ωB97M-V/SMD//B3LYP-D4 run on silicon–bromine bond cleavage by HF in aqueous media on a halogen-etched silicon surface modeled as a SiH2(SiH3)–Br cluster, 1 M etchant, 3 more waters treated explicitly, direct channel with no intermediate adduct, distinct from the lowest-lying path found (remark: this method missed its lab check) finished: effective activation Gibbs energy at 25 °C (maximum rise above the lowest preceding minimum, reactants included) = 29.3 kJ mol⁻¹
r²SCAN-D4//PBE0-D3(BJ) run on the gas-phase reaction Cu(hfac)(PMe3) → Cu(hfac) + PMe3, hfac: hexafluoroacetylacetonato (remark: this method missed its lab check) finished: bond dissociation enthalpy at 298 K = 220.9 kJ mol⁻¹
r²SCAN-D4//ωB97X-D3(BJ) run on H⁻ + Al(AsH3)⁺ ion-pair channel of gas-phase AlH(AsH3) under electron impact (remark: not checked against measurements; the neutral has a lower form) finished: minimum energy thermochemically required for the reaction at 0 K = 7.82 eV
HSE06 on r²SCAN+rVV10 geometries run on Hf-doped rocksalt Al0.67Sc0.33N with Hf on 12.5% of cation sites and charge-compensating cation vacancies on 4.17%, zero external stress, random alloy modelled by one Al24Sc16Hf6N48 SQS (remark: the same calculation in r2SCAN+rVV10 missed its lab check) finished: energy relative to the wurtzite phase = 36.8 meV per formula unit
transition-state theory on optB88-vdW//r²SCAN+rVV10 run on OH-terminated amorphous TiO2 (4.1 OH nm⁻²), reaction Ru(tmm)(CO)3 → Ru(tmm)(CO)2* + CO (Ru(tmm)(CO)3 = tricarbonyl(trimethylenemethane)ruthenium) at a full inhibitor layer of trimethoxy(propyl)silane (bound by Si(nPr)(OMe)3 + H* → SiC5H13O2* + CH4O; 2.0 per nm²), 10 Pa gas pressure, 1.46 nm² cell (remark: not checked against measurements; one patch of a glass that a learned potential made; with estimated vibrations) finished: log10 k_fwd (k_fwd in s⁻¹, adsorbed reactant) at 250 °C = -4.2
LAK on r²SCAN geometries run on a-In-Ga-O (cation ratio In:Ga = 2:1), O atom (neighbours Ga at 1.90 Å (which has 4 O), In at 2.09 Å (5 O), Ga at 2.15 Å (4 O), In at 2.48 Å (6 O); 2.28 Å from the defect) at an O vacancy (charge +1; the missing O was bonded to 2 In and 2 Ga; nearest metals Ga at 1.8 Å, Ga at 1.9 Å, In at 2.6 Å, In at 2.9 Å and Ga at 3.4 Å) (remark: a learned potential made the glass; this form is never the stable one in HSE06) finished: s-orbital spin population in the atom's PAW sphere = 0.006 electrons, p-orbital spin population in the atom's PAW sphere = 0.062 electrons
PBEsol ΔSCF on r²SCAN+rVV10 geometries run on gaseous (hexafluoroacetylacetonato)(vinyltrimethylsilane)copper (Cu(hfac)(vtms)), C atom (bonded to O and 2 C; one of 2 alike), isolated, in vacuum (remark: its lab check passed, but lacked some of these elements) finished: C 1s XPS binding energy on the vacuum scale with single-line experimental calibration = 293.20 eV, ΔEB(C 1s) relative to C bound to 4 H in CH4(g) = 2.36 eV
ωB97M-V//r²SCAN+rVV10 run on OH-terminated amorphous HfO2 (6.7 OH nm⁻²), inhibitor layer of 3-hexyne (bound by hexyne + H* → C6H11*), simulation cell cross-section 1.19 nm² (remark: r2SCAN+rVV10 missed its lab check on layers' densities and losses; one patch of a glass that a learned potential made; this layer may not form) finished: ΔE_rxn per added molecule, 0 → 0.8 nm⁻² = -1.80 eV, ΔE_rxn per added molecule, 0.8 → 1.7 nm⁻² = -1.70 eV, ΔE_rxn per added molecule, 1.7 → 2.5 nm⁻² = -1.71 eV, ΔE_rxn per added molecule, 2.5 → 3.3 nm⁻² = -1.29 eV
PBE0-D3(BJ) on r²SCAN+rVV10 geometries run on a-SiBCN (8 at.% H, Si28B24N54C8H10 supercell), one Ne atom, at the bottleneck window of one cell, a ring made up of 3 Si, 4 B, 1 C and 6 N, centered 1.41 Å from the nearest atom of the guest-free glass, shortest contact r(Ne···H) = 1.88 Å (remark: not checked against measurements; the glass is a bond-switching model) finished: permeation barrier (highest point on the lowest-barrier path through the glass, relative to the free gas) = 0.89 eV, diffusion barrier (highest point on the lowest-barrier path through the glass, relative to the lowest-energy site) = 0.98 eV
HSE06-D3(BJ)//r²SCAN+rVV10 run on F-terminated wurtzite ZnO(10-10) with 11.9 F/nm², reaction Zn* + F* + H(Me2amd)(g) → Zn(Me2amd)* + HF(g) (Me2amd = N,N'-dimethylacetamidinate) at a top Zn atom (originally bonded to 4 F and 1 O), 1.34 nm^2 surface supercell (remark: not checked against measurements; the surface is metastable, as it has a lower form) finished: energy of reaction for ligand uptake = -0.47 eV
HSE06 on r²SCAN geometries run on amorphous In-Ga-Zn oxide (In:Ga:Zn = 4:1:1), In atom (neighbours O at 2.05, 2.11, 2.15, 2.23, 2.30 and 2.62 Å; nearest metal Ga at 3.18 Å; 4.9 Å from the defect) at an O vacancy (charge +1; the missing O was bonded to 3 In and 1 Zn; nearest metals In at 2.2 Å, In at 2.3 Å, Zn at 2.6 Å, In at 2.6 Å and Ga at 3.3 Å) (remark: a learned potential made the glass; it may ionize in a larger cell; this form is never the stable one in HSE06) finished: s-orbital spin population in the atom's PAW sphere = 0.004 electrons, p-orbital spin population in the atom's PAW sphere = 0.001 electrons, on-site d spin population (PAW sphere) = 0.000 electrons
r²SCAN run on P6_3mc GaN with a substitutional Si_Ga concentration of 9.2×10²⁰ cm⁻³ (2.08% of Ga sites), neutral dopants on a regular lattice, r2SCAN cell of the dopant-free crystal, SOC off (remark: not checked against measurements) finished: VBM energy of the doped crystal relative to the pristine VBM, after alignment at the host cores = -0.045 eV, remaining spectral weight at the top of the valence band = 95 %, Si contribution to the valence band maximum = 0.1 %, shift of the conduction band minimum on doping, referenced to the host atomic cores = -0.049 eV, spectral weight PKm(k) of the conduction band edge state = 100 %, CBM weight on Si = 0.6 %
ωB97M-V/SMD//B3LYP-D4 run on neutral Si–Ge bond hydrolysis in SiH2(GeH3)–GeH3 (SiGe cluster model) in water, 3 additional explicit water molecules, pure water, associative mechanism (remark: this method missed its lab check; in ωB97M-V/SMD it lies below a neighboring minimum, so is no barrier from that side) finished: free energy of activation from the separated reactants to the first transition state at 25 °C (Si–O bond formation with 2 hydrogen transfers) = 111.5 kJ mol⁻¹
r²SCAN run on Σ17 (334)/[1-10] symmetrical tilt grain boundary in fcc aluminum (remark: this method missed its lab check) finished: γGB = 0.509 J m-2, excess volume per unit area = 0.31 Å
optB88-vdW//rev-vdW-DF2 run on the reaction CH2CHC* → CHCHC* + H* on Mo/N-terminated β-Mo2N(001) (remark: the same calculation in rev-vdW-DF2 missed its lab check; the program warned about an electronic state) finished: intrinsic activation energy of the surface step, from the adsorbed reactant = 1.58 eV
PBEsol on r²SCAN+rVV10 geometries run on Ruddlesden-Popper-type Sr2TiO4 with 2 La and 2 Al substituting for Sr and Ti, respectively, per 4 formula units, lowest arrangement found, stress-free, space group Pmma, the ideal Ruddlesden-Popper cell's axes a ≤ b (remark: not checked against measurements) finished: avg. O Born effective charge (BEC, aa component) = -2.54 e, avg. O Born effective charge (BEC, bb component) = -2.54 e, site-averaged BEC of O along c = -2.53 e